* Y2P2TeSe (P-1, triclinic): BLYP (remark: doubtful: it includes the strain energy of another functional's geometry) ΔE_mix vs. P21/m YPSe and P21/m YPTe 27.52 meV per atom